DFT results

| Crystal | Symmetry | Case | Functional | Result |
|---|---|---|---|---|
| CsGaKPb$_2$Tl | Pm, #6 | 2 + 2 superlattice | PET-OMat-S (machine-learned potential) | shear modulus (Hill average) 6.50 GPa; Young's modulus (Hill average) 16.81 GPa; Poisson's ratio (Hill average) 0.293; longitudinal speed of sound in a polycrystal 1.906 km/s; transverse speed of sound in a polycrystal 1.032 km/s; elastic Debye temperature 101.1 K |
| InNiPtY | P6$_3$mc, #186 | - | MACE-MPA-0 (machine-learned potential) | shear modulus (Hill average) 35.54 GPa; Young's modulus (Hill average) 95.80 GPa; elastic constant C11 154.7 GPa; elastic constant C12 97.70 GPa; elastic constant C13 72.75 GPa; elastic constant C33 150.2 GPa |
| MoWPt2Pd2 | Pmm2 | 1 + 1 superlattice | MACE-MPA-0 (machine-learned potential) | shear modulus (Hill average) 123.9 GPa; Young's modulus (Hill average) 322.5 GPa; Poisson's ratio (Hill average) 0.301; longitudinal speed of sound in a polycrystal 5.229 km/s; transverse speed of sound in a polycrystal 2.789 km/s; elastic Debye temperature 373.4 K |
| AsMoP | Pca2$_1$, #29 | 2 + 2 superlattice | PET-OMAD-S (machine-learned potential) | shear modulus (Hill average) 99.78 GPa; Young's modulus (Hill average) 248.9 GPa; Poisson's ratio (Hill average) 0.247; longitudinal speed of sound in a polycrystal 6.431 km/s; transverse speed of sound in a polycrystal 3.726 km/s; elastic Debye temperature 493.3 K |
| Co$_4$Fe$_2$SiZn | P4/mmm, #123 | 1 + 1 superlattice | MACE-MPA-0 (machine-learned potential) | shear modulus (Hill average) 87.60 GPa; Young's modulus (Hill average) 231.4 GPa; Poisson's ratio (Hill average) 0.321; longitudinal speed of sound in a polycrystal 6.431 km/s; transverse speed of sound in a polycrystal 3.305 km/s; elastic Debye temperature 489.5 K |
| Ba2PtCuBiSb | P-6m2 | 1 + 1 superlattice | PET-MAD-S 1.6 (machine-learned potential) | shear modulus (Hill average) 23.74 GPa; Young's modulus (Hill average) 61.93 GPa; elastic constant C11 94.88 GPa; elastic constant C12 50.57 GPa; elastic constant C13 32.61 GPa; elastic constant C33 67.42 GPa |
| LaNb2Si2C | P4/mmm | - | MACE-MPA-0 (machine-learned potential) | shear modulus (Hill average) 74.76 GPa; Young's modulus (Hill average) 192.4 GPa; elastic constant C11 306.3 GPa; elastic constant C12 122.6 GPa; elastic constant C13 88.02 GPa; elastic constant C33 192.3 GPa |
| CaCu$_2$Ge$_2$LaSi$_2$ | Cm, #8 | 2 + 2 superlattice | PET-OMat-S (machine-learned potential) | shear modulus (Hill average) 35.98 GPa; Young's modulus (Hill average) 93.37 GPa; Poisson's ratio (Hill average) 0.298; longitudinal speed of sound in a polycrystal 4.768 km/s; transverse speed of sound in a polycrystal 2.559 km/s; elastic Debye temperature 317.9 K |
| ScTiRuCo | P4mm | - | SevenNet-l3i5 (machine-learned potential) | shear modulus (Hill average) 48.22 GPa; Young's modulus (Hill average) 133.5 GPa; elastic constant C11 297.8 GPa; elastic constant C12 144.6 GPa; elastic constant C13 141.8 GPa; elastic constant C33 281.4 GPa |
| V2Ni3Pd3 | Pmmm | 1 + 1 superlattice | PET-OMat-S (machine-learned potential) | shear modulus (Hill average) 84.56 GPa; Young's modulus (Hill average) 221.0 GPa; Poisson's ratio (Hill average) 0.307; longitudinal speed of sound in a polycrystal 5.638 km/s; transverse speed of sound in a polycrystal 2.976 km/s; elastic Debye temperature 421.4 K |
| FeNiPd3Au | Pmmm | 1 + 1 superlattice | EAM (force field) | shear modulus (Hill average) 48.92 GPa; Young's modulus (Hill average) 134.2 GPa; Poisson's ratio (Hill average) 0.372; longitudinal speed of sound in a polycrystal 4.402 km/s; transverse speed of sound in a polycrystal 1.988 km/s; elastic Debye temperature 276.2 K |
| Ba2TaNbO6 | P4/mmm | 1 + 1 superlattice | MACE-MPA-0 (machine-learned potential) | shear modulus (Hill average) 73.60 GPa; Young's modulus (Hill average) 191.0 GPa; Poisson's ratio (Hill average) 0.297; longitudinal speed of sound in a polycrystal 5.828 km/s; transverse speed of sound in a polycrystal 3.130 km/s; elastic Debye temperature 429.2 K |
| ordered Mo$_{0.5}$W$_{0.5}$V$_4$ | P4/m, #83 | 1 + 1 superlattice | MACE-MPA-0 (machine-learned potential) | shear modulus (Hill average) 46.15 GPa; Young's modulus (Hill average) 128.9 GPa; Poisson's ratio (Hill average) 0.396; longitudinal speed of sound in a polycrystal 5.724 km/s; transverse speed of sound in a polycrystal 2.372 km/s; elastic Debye temperature 332.2 K |
| Ag$_2$AsCaPSr | P$\bar{3}$m1, #164 | 2 + 2 superlattice | PET-OMAD-S (machine-learned potential) | shear modulus (Hill average) 33.75 GPa; Young's modulus (Hill average) 85.16 GPa; elastic constant C11 139.5 GPa; elastic constant C12 55.69 GPa; elastic constant C13 32.92 GPa; elastic constant C33 64.27 GPa |
| Ba$_2$CsKSb$_2$ | P$\bar{3}$m1, #164 | 1 + 1 superlattice | hybrid DFT (HSE06) | shear modulus (Hill average) 14.00 GPa; Young's modulus (Hill average) 34.60 GPa; Poisson's ratio (Hill average) 0.235; longitudinal speed of sound in a polycrystal 2.944 km/s; transverse speed of sound in a polycrystal 1.732 km/s; elastic Debye temperature 165.8 K |
| CoNiRh$_6$ | Pmma, #51 | 2 + 2 superlattice | MACE-MPA-0 (machine-learned potential) | shear modulus (Hill average) 128.3 GPa; Young's modulus (Hill average) 329.1 GPa; Poisson's ratio (Hill average) 0.283; longitudinal speed of sound in a polycrystal 6.143 km/s; transverse speed of sound in a polycrystal 3.381 km/s; elastic Debye temperature 470.1 K |